First-principles data

CdC6 [P6/mmm], on the lattice of SnC6; DFT (PBE); average distance from each atom to its closest neighbor 1.801 Å; average distance from the Cd site to its 18 nearest neighbors 4.157 Å